DFT results

B2 LuIr, r2SCAN structure | r2SCAN+SOC + Boltzmann transport with a constant relaxation time (remark: the same calculation in r2SCAN missed its lab check on Hall coefficients for a constant mean free path; the mean Hall coefficient's sign depends on the scattering that is assumed) | low-field ordinary Hall constant at 295 K (positive if hole-like) 0.922 ×10⁻¹⁰ m³/C
Li2PdGa (space group F-43m), r2SCAN structure | PBEsol + Boltzmann transport with a constant relaxation time (remark: the same calculation in r2SCAN missed its lab check on Hall coefficients for a constant mean free path; the mean Hall coefficient's sign depends on the scattering that is assumed) | low-field ordinary Hall constant at 295 K (positive if hole-like) 0.550 ×10⁻¹⁰ m³/C
TlMo6Se8 (space group R-3), r2SCAN structure | HSE06 + Boltzmann transport with a constant relaxation time (remark: the same calculation in r2SCAN missed its lab check on Hall coefficients for a constant mean free path; a component's sign depends on the scattering that is assumed) | normal Hall coefficient at 295 K (low field along a, negative for n-type conduction) 7.93 ×10⁻¹⁰ m³/C | 295 K low-field ordinary Hall coefficient (B along c, electrons negative, holes positive) 13.6 ×10⁻¹⁰ m³/C | directionally averaged low-field Hall coefficient R_0 at T = 295 K 9.82 ×10⁻¹⁰ m³/C
Tl-1212 TlSr2CaCu2O7, r2SCAN structure | PBEsol + Boltzmann transport with a constant mean free path (remark: the same calculation in r2SCAN missed its lab check; a component's sign depends on the scattering that is assumed; so anisotropic that a polycrystal's value can lie far from the mean) | normal Hall coefficient at 295 K (low field along a, negative for n-type conduction) -9.33 ×10⁻¹⁰ m³/C | 295 K low-field ordinary Hall coefficient (B along c, electrons negative, holes positive) 0.126 ×10⁻¹⁰ m³/C | directionally averaged low-field Hall coefficient R_0 at T = 295 K -6.18 ×10⁻¹⁰ m³/C
Lu3Ru2Ge3 (space group No. 63), r2SCAN structure, axes a < b < c | r2SCAN+SOC + Boltzmann transport with a constant relaxation time (remark: the same calculation in r2SCAN missed its lab check on Hall coefficients for a constant mean free path; so anisotropic that a polycrystal's value can lie far from the mean) | normal Hall coefficient at 295 K (low field along a, negative for n-type conduction) 12.1 ×10⁻¹⁰ m³/C | ordinary Hall coefficient for B ∥ b and ω_cτ ≪ 1 at 295 K (R_H < 0 for electrons) 11.2 ×10⁻¹⁰ m³/C | 295 K low-field ordinary Hall coefficient (B along c, electrons negative, holes positive) 9.16 ×10⁻¹⁰ m³/C | directionally averaged low-field Hall coefficient R_0 at T = 295 K 10.8 ×10⁻¹⁰ m³/C
LaIr3 (space group No. 166), r2SCAN structure | HSE06 + Boltzmann transport with a constant mean free path (remark: the same calculation in r2SCAN missed its lab check) | normal Hall coefficient at 295 K (low field along a, negative for n-type conduction) 1.81 ×10⁻¹⁰ m³/C | 295 K low-field ordinary Hall coefficient (B along c, electrons negative, holes positive) 3.00 ×10⁻¹⁰ m³/C | directionally averaged low-field Hall coefficient R_0 at T = 295 K 2.21 ×10⁻¹⁰ m³/C
LaI2 (space group I4/mmm), r2SCAN structure | r2SCAN + Boltzmann transport with a constant relaxation time (remark: this method missed its lab check on Hall coefficients for a constant mean free path; without dispersion, so weakly bound layers or chains may lie too far apart; the mean Hall coefficient's sign depends on the scattering that is assumed; so anisotropic that a polycrystal's value can lie far from the mean; numerically unsure, as it hardly conducts in one direction) | normal Hall coefficient at 295 K (low field along a, negative for n-type conduction) -5.02 ×10⁻¹⁰ m³/C | 295 K low-field ordinary Hall coefficient (B along c, electrons negative, holes positive) 6.75 ×10⁻¹⁰ m³/C | directionally averaged low-field Hall coefficient R_0 at T = 295 K -1.10 ×10⁻¹⁰ m³/C
Hf2Al3 (space group Fdd2), r2SCAN structure, axes c < a < b | r2SCAN + Boltzmann transport with a constant mean free path (remark: this method missed its lab check) | normal Hall coefficient at 295 K (low field along a, negative for n-type conduction) 4.47 ×10⁻¹⁰ m³/C | ordinary Hall coefficient for B ∥ b and ω_cτ ≪ 1 at 295 K (R_H < 0 for electrons) 2.96 ×10⁻¹⁰ m³/C | 295 K low-field ordinary Hall coefficient (B along c, electrons negative, holes positive) 5.83 ×10⁻¹⁰ m³/C | directionally averaged low-field Hall coefficient R_0 at T = 295 K 4.42 ×10⁻¹⁰ m³/C
LuAlB4 (space group Pbam), r2SCAN structure, axes c < a < b | r2SCAN + Boltzmann transport with a constant relaxation time (remark: this method missed its lab check on Hall coefficients for a constant mean free path; the mean Hall coefficient's sign depends on the scattering that is assumed; so anisotropic that a polycrystal's value can lie far from the mean) | normal Hall coefficient at 295 K (low field along a, negative for n-type conduction) 4.27 ×10⁻¹⁰ m³/C | ordinary Hall coefficient for B ∥ b and ω_cτ ≪ 1 at 295 K (R_H < 0 for electrons) -1.99 ×10⁻¹⁰ m³/C | 295 K low-field ordinary Hall coefficient (B along c, electrons negative, holes positive) -7.73 ×10⁻¹⁰ m³/C | directionally averaged low-field Hall coefficient R_0 at T = 295 K -1.82 ×10⁻¹⁰ m³/C
Sr3Tl5 (space group No. 63), r2SCAN structure, axes b < a < c | r2SCAN + Boltzmann transport with a constant relaxation time (remark: this method missed its lab check on Hall coefficients for a constant mean free path; a component's sign depends on the scattering that is assumed) | normal Hall coefficient at 295 K (low field along a, negative for n-type conduction) -2.62 ×10⁻¹⁰ m³/C | ordinary Hall coefficient for B ∥ b and ω_cτ ≪ 1 at 295 K (R_H < 0 for electrons) -3.08 ×10⁻¹⁰ m³/C | 295 K low-field ordinary Hall coefficient (B along c, electrons negative, holes positive) -0.647 ×10⁻¹⁰ m³/C | directionally averaged low-field Hall coefficient R_0 at T = 295 K -2.12 ×10⁻¹⁰ m³/C
Li5In4 (space group No. 164), r2SCAN structure | r2SCAN+SOC + Boltzmann transport with a constant relaxation time (remark: the same calculation in r2SCAN missed its lab check on Hall coefficients for a constant mean free path) | normal Hall coefficient at 295 K (low field along a, negative for n-type conduction) 4.24 ×10⁻¹⁰ m³/C | 295 K low-field ordinary Hall coefficient (B along c, electrons negative, holes positive) 7.98 ×10⁻¹⁰ m³/C | directionally averaged low-field Hall coefficient R_0 at T = 295 K 5.49 ×10⁻¹⁰ m³/C
beta-Ta2H, r2SCAN structure, axes a < b < c | HSE06 + Boltzmann transport with a constant relaxation time (remark: the same calculation in r2SCAN missed its lab check on Hall coefficients for a constant mean free path) | normal Hall coefficient at 295 K (low field along a, negative for n-type conduction) 1.66 ×10⁻¹⁰ m³/C | ordinary Hall coefficient for B ∥ b and ω_cτ ≪ 1 at 295 K (R_H < 0 for electrons) 0.832 ×10⁻¹⁰ m³/C | 295 K low-field ordinary Hall coefficient (B along c, electrons negative, holes positive) 0.222 ×10⁻¹⁰ m³/C | directionally averaged low-field Hall coefficient R_0 at T = 295 K 0.903 ×10⁻¹⁰ m³/C
RhSi (space group No. 14), r2SCAN structure, axes a < b < c | PBEsol + Boltzmann transport with a constant relaxation time (remark: the same calculation in r2SCAN missed its lab check on Hall coefficients for a constant mean free path) | directionally averaged low-field Hall coefficient R_0 at T = 295 K 15.2 ×10⁻¹⁰ m³/C
CsCl-type HfOs | RPBE + Boltzmann transport with electron-phonon scattering (remark: the same calculation in r2SCAN missed its lab check on Hall coefficients for a constant mean free path) | low-field ordinary Hall constant at 295 K (positive if hole-like) 18.4 ×10⁻¹⁰ m³/C | Hall mobility limited by electron-phonon scattering at T = 295 K 430 cm² V⁻¹ s⁻¹
LaPdGa6 (space group No. 123), r2SCAN structure | r2SCAN+SOC + Boltzmann transport with a constant relaxation time (remark: the same calculation in r2SCAN missed its lab check on Hall coefficients for a constant mean free path; so anisotropic that a polycrystal's value can lie far from the mean) | normal Hall coefficient at 295 K (low field along a, negative for n-type conduction) 4.53 ×10⁻¹⁰ m³/C | 295 K low-field ordinary Hall coefficient (B along c, electrons negative, holes positive) 1.97 ×10⁻¹⁰ m³/C | directionally averaged low-field Hall coefficient R_0 at T = 295 K 3.68 ×10⁻¹⁰ m³/C
LiRhGa2 (space group Fm-3m) | RPBE + Boltzmann transport with electron-phonon scattering (remark: the same calculation in r2SCAN missed its lab check on Hall coefficients for a constant mean free path) | low-field ordinary Hall constant at 295 K (positive if hole-like) 0.770 ×10⁻¹⁰ m³/C | Hall mobility limited by electron-phonon scattering at T = 295 K 3.6 cm² V⁻¹ s⁻¹